Simulation summary

r2SCAN+rVV10 run on otherwise clean InP(110) surface, reaction AsH2C(CH3)3(g) + CH3* → AsHC(CH3)3* + CH4(g) (exchange with a surface group; the molecule's H atom bonds to the surface group's C atom, and the rest of the molecule stays on the surface) at a surface In atom, H adsorbed on a neighbouring P atom, 1.47 nm² slab cell finished: Bader charge of the reacting In atom at the transition state = 1.05 e, Bader charge of the reacting C atom at the transition state = -0.42 e, Bader charge of the reacting As atom at the transition state = 0.31 e, Bader charge of the reacting H atom at the transition state = 0.15 e